Simulation summary

the aqueous cleavage of the Ti-N bond of Ti(NH2)3-NHTi(NH2)3 (a cluster model of a nitrogen-rich nitride of Ti) by H2O2 (keeping its O-O bond), 3 further explicit waters, etchant at 1 mol/L, a path on which the metal first binds the new group by ωB97M-V/SMD//B3LYP-D4 (remark: this method missed its lab check; includes the metal's uptake of water; the metal may hold too few waters; forms with a further bridge, which can be much lower, were left out) -> ΔEel of INT3 relative to the separated reactants, bond intact and a new non-water group on the metal -584.5 kJ/mol, relative electronic energy of TS4 (Ti–N bond breaking, separated reactants set to zero) -548.8 kJ/mol
the gas-phase protolysis MoHCp(CO)3 + N2H4 → Mo(NH2NH)Cp(CO)3 + H2 by ωB97M-V//ωB97X-D3(BJ) -> Eckart tunneling coefficient of the highest-lying transition state at 100 °C 1.6, Eckart tunneling coefficient of the highest-lying transition state at 200 °C 1.3, Eckart tunneling coefficient of the highest-lying transition state at 300 °C 1.2, Eckart tunneling coefficient of the highest-lying transition state at 400 °C 1.1
aqueous cleavage of the Sn-O bond of Sn(OH)3-OZn(OH)(H2O)2 (a cluster model of an oxide of In, Ga, Zn or Sn, such as IGZO or ITO) by oxalic acid, 3 added explicit waters, c(etchant) = 1 mol/L, via initial addition of the new group to the metal by PBE0-D3(BJ)/SMD//B3LYP-D4 (remark: this method missed its lab check; the change with temperature is unreliable; the metal has fewer neighbors than in many solids, so may react far more easily than its film; the metal may hold too few waters; ωB97M-V's barriers on metals are below measured ones; forms with a further bridge, which can be much lower, were left out) -> log10 k (Eyring, per bond, k in s⁻¹, 80 °C, 1 M etchant) 0.3
the reaction CH2CHCH2* → CH2CHCH* + H* on Si-terminated MnP-type RhSi(011) (axes b < a < c) precovered with 10.1 Si per nm², 1.58 nm² cell by rev-vdW-DF2 (remark: not checked against measurements; the surface itself rearranges; an adsorbed state may be short-lived; the search may have missed a lower arrangement of the layer) -> ΔE_rxn (species adsorbed separately) -0.33 eV
IrO2 (iridium dioxide) (P4_2/mnm), phosphorus trapped by the iridium vacancy, P adjacent to 6 O by DFT (r2SCAN) (remark: rough, from a coarse k-mesh) -> defect relaxation volume -9.8 Å3
reaction of Hf(OH)3-NH2 (a model cluster for the oxidized hafnium nitride surface) with H2O2 in water that breaks the Hf–N bond without O–O cleavage, 3 added explicit waters, c(etchant) = 1 mol/L, via initial addition of the new group to the metal by ωB97M-V/C-PCM//B3LYP-D4 (remark: this method missed its lab check; includes the metal's uptake of water; the metal may hold too few waters) -> Gibbs energy change ΔG for forming the prereaction complex from the separated reactants at 25 °C -145.6 kJ/mol, Gibbs free energy of the first transition state (Hf-O bond formation) relative to the separated reactants at 25 °C -104.8 kJ/mol, free energy of intermediate 1 (bond not yet cleaved, new ligand other than water bound to the metal) at 25 °C with respect to the separated reactants -127.7 kJ/mol, ΔG‡ of TS2 (2 H transfers) measured from the separated reactants at 25 °C -102.0 kJ/mol, Gibbs free energy change at 25 °C from the separated reactants to the second intermediate, with the bond intact and a new non-water ligand on the metal center -147.1 kJ/mol, G_rel of the 3rd TS (2 H transfers, T = 25 °C, separated reactants as reference) -125.0 kJ/mol
NbN (P-6m2), Re migration by the vacancy mechanism, on Nb's site, paired with a vacancy of Nb, rich limits set by the pure elements or spontaneous vacancies, ignoring other compounds by optB86b-vdW on r²SCAN geometries (remark: the same calculation in r2SCAN missed its lab check; diffusion in real samples may be far faster) -> activation energy of diffusion with equilibrium vacancies, Nb-rich 6.69 eV, activation energy of diffusion with equilibrium vacancies, N-rich 4.02 eV
rock salt ZnO with Al on 12.5% of the cation sites and compensating vacancies on 6.25% of the cation sites, stress-free, one quasi-random Zn39Al6O48 cell by HSE06 on r²SCAN+rVV10 geometries (remark: not checked against measurements) -> valence-band maximum relative to that of the wurtzite phase, aligned at the anions -0.21 eV, lowest unoccupied level relative to that of the wurtzite phase, aligned at the anions 0.36 eV
Nb2N (niobium subnitride) (P-31m), Cl at an interstitial site (Cl_i), Cl pushes one N aside and takes its lattice position, Cl2 atmosphere at 1 bar, barring compound formation by RPBE on rescaled r²SCAN geometries (remark: not checked against measurements; the lowest interstitial has a host atom off its site, which may take a high barrier to reach; in the undisturbed crystal it would dissolve less, bind to vacancies more strongly and perhaps move faster) -> base-10 logarithm of the solid solubility of chlorine at 100 °C in atoms per matrix atom -61.8, base-10 logarithm of the solid solubility of chlorine at 400 °C in atoms per matrix atom -36.4, base-10 logarithm of the solid solubility of chlorine at 800 °C in atoms per matrix atom -24.6
Si on Ga's site with added H near the interface of amorphous SiO2 on β-Ga2O3(-201), at a depth of 2.5 Å inside the β-Ga2O3, measured from interface 1 by DFT (r2SCAN) (remark: one site in one model; its depth differs with its charge; not checked against measurements) -> passivation reaction energy (negative if exothermic) exchanging atoms with H2 molecules (Fermi level at mid-gap of β-Ga2O3) -0.91 eV
the gas-phase protolysis GaF3 + HBr → GaBrF2 + HF by collision theory for hard spheres 5 Å across (remark: not checked against measurements; no saddle was found, and the real rate may be far lower) -> log10 of an upper bound on the high-pressure-limit rate coefficient in cm³ molecule⁻¹ s⁻¹ at 100 °C -9.5, log10 of an upper bound on the high-pressure-limit rate coefficient in cm³ molecule⁻¹ s⁻¹ at 200 °C -9.5, log10 of an upper bound on the high-pressure-limit rate coefficient in cm³ molecule⁻¹ s⁻¹ at 300 °C -9.4, log10 of an upper bound on the high-pressure-limit rate coefficient in cm³ molecule⁻¹ s⁻¹ at 400 °C -9.4
an interstitial O2 molecule in amorphous In-Ga-Zn oxide (In:Ga:Zn = 3:1:2), mean over sites beside voids by HSE06 (relaxed in HSE06) (remark: a learned potential made the glass; not checked against measurements, and a related check on crystals missed) -> effective U of the defect 0.13 eV
clean monoclinic ZrO2(-111) surface, I atom (bonded to Si, and to Zr of the surface) of intact adsorbed SiH2I2, surface coverage 0.75 nm⁻² by PBEsol ΔSCF on r²SCAN+rVV10 geometries (remark: its lab check passed, but had no case like this; partly dissociated, with a bond stretched by over 18%; at best metastable, as a reacted form is lower) -> I 3d5/2 core-level binding energy (CLBE, from the surface's pre-adsorption vacuum level, aligned to one measured peak) 625.04 eV
bare GaAs(110), reaction H2S(g) → SH* + H* (dissociative adsorption; SH goes to the Ga atom and H to the As atom) at two top atoms that face each other across a trough (bare Ga and bare As), surface cell area 1.35 nm² by rev-vdW-DF2//r²SCAN+rVV10 (remark: r2SCAN+rVV10 missed its lab check on barriers) -> forward reaction barrier from the adsorbed state 0.30 eV, transition-state energy relative to the separated reactants -0.44 eV, ΔE‡_rev 0.10 eV
amorphous ternary oxide containing indium and gallium in a mole ratio of 1 to 1, O atom (bonded to 1 In and 2 Ga; to 2 In and 2 Ga without the defect; 2.48 Å from the defect) at interstitial H (charge -1; as a hydroxyl; nearest metals In at 2.5 Å, In at 2.5 Å, In at 2.6 Å, In at 2.8 Å and Ga at 3.0 Å) by DFT (r2SCAN) (remark: not checked against measurements; a learned potential made the glass; metals trap two of the electrons, and in HSE06 such forms are almost never as stable as charge +1; includes a lasting rearrangement of the glass; without the cell's charged background, about 0.2 eV higher per unit of positive charge; with the core hole its sign may differ) -> initial-state contribution to the O 1s binding energy shift from the average over O atoms in the defect-free film 0.00 eV, O 1s binding energy shift in the initial-state approximation, relative to the same atom without the defect -0.28 eV
interstitial C near the interface of SiO2 on 4H-SiC(1-100), 0.9 Å into the 4H-SiC from interface 1, bonded to 3 C at charge +2, bonded to 3 C + 1 Si at charge -2 by hybrid DFT (HSE06) (remark: one site in one model; one charge is only metastable; includes a wider rearrangement of the stack; the defect moves or rebonds away from this site; this method missed its lab check) -> E_vert(-2 → -1) − EV in 4H-SiC 2.78 eV, reorganisation energy released in charge state -1 after vertical charge transition from -2 0.65 eV, ΔQ (-1/-2) 1.4 amu^½ Å
CH3CH2OH adsorbed on Mo(110) with a precoverage of 2.7 CH2CHCH2 nm⁻², 1.12 nm² surface supercell by optB88-vdW//rev-vdW-DF2 (remark: the same calculation in rev-vdW-DF2 missed its lab check on clean surfaces) -> adsorbate binding energy (negative = attractive) -0.76 eV, coverage-induced change in adsorption energy from the clean surface (positive if weaker) 0.20 eV
the gas-phase protolysis W(CH3)6 + HBr → W(CH3)5Br + CH4 by transition-state theory with Eckart tunneling on PBE0-D3(BJ)//ωB97X-D3(BJ) (remark: the same calculation in ωB97M-V missed its lab check on rates) -> log10 rate constant (cm3 molecule-1 s-1, 100 °C, high-P limit) -18.8, log10 rate constant (cm3 molecule-1 s-1, 200 °C, high-P limit) -17.8, log10 rate constant (cm3 molecule-1 s-1, 300 °C, high-P limit) -17.2, log10 rate constant (cm3 molecule-1 s-1, 400 °C, high-P limit) -16.7
a shorted capacitor of polar (Pca21) Hf0.5Zr0.5O2 (001) between N-ended TiN(111) electrodes, 8 cation planes thick, ordered alloy, rock-salt TiN strained to fit the film, abrupt single-domain model, polarization counted from cubic fluorite, with 1 O added for each outermost cation at its top interface, polarized toward the top interface by RPBE on r²SCAN+rVV10 geometries (remark: not checked against measurements; an electrode reconstructed; an electrode reconstructed in the reference capacitor) -> Δ(E_CBM − EF) at the top interface relative to the stoichiometric termination -1.86 eV
B3-type GaN with cation-site occupancies of 8.33% Sr and 8.33% Hf, zero pressure, one Ga40Sr4Hf4N48 SQS by DFT (LDA) (remark: the same calculation in HSE06 missed its lab check) -> calculated energy gap (counting any defect levels) 1.4 eV
interstitial K near the interface of HfO2/SiO2 on Si(001) (model 2), 3.2 Å into the amorphous SiO2 from interface 4, the lower (001) face of Si against SiO2, bonded to 5 O at charge +1, Fermi level at the VBM of Si, against bcc K by DFT (r2SCAN) (remark: one site in one model; not checked against measurements) -> formation energy of the defect with charge q = +1 -2.79 eV
Ge(001)-2x1:Cl, reaction SiH2Cl2(g) + Cl* → H* + SiHCl3(g) (exchange with a surface group; the two bonds swap partners) at a surface Sn atom next to Ge, surface cell area 2.56 nm² by transition-state theory on rev-vdW-DF2//r²SCAN+rVV10 (remark: not checked against measurements) -> log10 r (r in s⁻¹ per free site), from the gas phase at 1 Torr and 300 °C -8.1, log10 r (r in s⁻¹ per free site), from the gas phase at 1 Torr and 400 °C -6.7, log10 r (r in s⁻¹ per free site), from the gas phase at 1 Torr and 500 °C -5.7, lg(k/s⁻¹), adsorbed state → TS, at 300 °C 1.7, lg(k/s⁻¹), adsorbed state → TS, at 400 °C 3.2, lg(k/s⁻¹), adsorbed state → TS, at 500 °C 4.3
pristine Ru(0001) slab, band of the antisymmetric deformation of CH3 bonded to three Ru (the lower in wavenumber of 2 such; one mode per cell) at the reacting site before the step Me* + H* → CH4 (earlier: CH4 dissociates at a bond to H), 1.0 nm² supercell by rev-vdW-DF2 (remark: not checked against measurements) -> infrared intensity per cell for polarization perpendicular to the surface 0.1 km/mol
reaction SiH3CH3* → CH3* + SiH3* on Ni-terminated δ-Ni2Si(100) (axes b < a < c) precovered with 2.9 CH2CHCH2 per nm², 1.05 nm² surface supercell by optB88-vdW//rev-vdW-DF2 (remark: the same calculation in rev-vdW-DF2 missed its lab check on clean surfaces' barriers; the barrier may be too high, as the path starts above the reactants' lowest state; the layer rearranges into a higher form than its reference, and a lower one may exist; an earlier saddle may be higher) -> transition-state energy referenced to the vapour-phase reactant 0.04 eV